{"compound": "CuGa4MnSe8", "space_group": "R3m", "method": "DFT (PBEsol)", "ΔHf [eV/atom]": -0.43}